Formula; Space group; Method; Colour CIELAB (L*); Colour CIELAB (a*); Colour CIELAB (b*); Colour CIELAB (C*)
Mg₁₄GaSi; P6̄m2, hexagonal; r²SCAN; 94; 0.00; 0.00; 0.00